Calculations on ordered Ge0.4Si0.6 (C2/m) with r2SCAN yield a calculated smallest direct gap of 1.046 eV.